{"formula": "HfZrGa2", "sg": "I41md", "case": "(110) surface, 5.4 Å film", "xc": "HISS", "remark": "doubtful: it includes the strain energy of another functional's geometry", "surface energy per unit area [J/m^2]": 1.80}
{"formula": "CrBr2(001) slab", "sg": "P4_2/mnm, no. 136", "case": "7.5-Å-thick slab", "xc": "HSE06", "remark": "doubtful: it includes the strain energy of another functional's geometry", "surface energy per unit area [J/m^2]": 0.56}
{"formula": "Al6P5Sb(100) slab", "sg": "C2, no. 5", "case": "5.9-Å-thick slab", "xc": "PBEsol+D3(BJ)", "remark": "doubtful: it includes the strain energy of another functional's geometry", "surface energy per unit area [J/m^2]": 1.25}
{"formula": "WMoAl2N4", "sg": "P3m1", "case": "(11-20) surface, 6.0 Å film", "xc": "r2SCAN", "surface energy per unit area [J/m^2]": 1.67}
{"formula": "Ti2Cu3Si", "sg": "P63/mmc", "case": "(10-10) surface, 12.6 Å film", "xc": "r2SCAN", "surface energy per unit area [J/m^2]": 2.04}
{"formula": "Ni3AuZn2", "sg": "P4/mmm", "case": "(110) surface, 5.9 Å film", "xc": "vdW-DF-cx", "remark": "doubtful: it includes the strain energy of another functional's geometry", "surface energy per unit area [J/m^2]": 2.17}
{"formula": "ScRu2Ga2", "sg": "P4/mbm", "case": "(100) surface, 14.1 Å film", "xc": "PBEsol", "surface energy per unit area [J/m^2]": 2.24}
{"formula": "Sn4Pb2S3Se3(10-10) slab", "sg": "P-3m1, no. 164", "case": "3.6-Å-thick slab", "xc": "LDA", "remark": "doubtful: it includes the strain energy of another functional's geometry", "surface energy per unit area [J/m^2]": 0.59}